Simulation summary

Calculations on a Ge dangling bond (backed by two O and one Ge) with added F near the interface of GeO2 on Ge(001) (model 2) (1.2 Å into the a-GeO₂ from interface 1) with HSE (remark: one site in one model; the site was built around H, so may be tight; a lower structure may be missing; not checked against measurements) yield a binding energy Eb (> 0 if bound) with respect to the F interstitial 8.8 Å deep in Ge, for EF at the Ge VBM of 1.92 eV, an energy gained on trapping F from an interstitial site 8.8 Å deep in the Ge with EF at Ge midgap of 2.14 eV and a binding energy Eb vs. F_i located 8.8 Å into the Ge (EF at the Ge CBM, positive = bound) of 1.81 eV.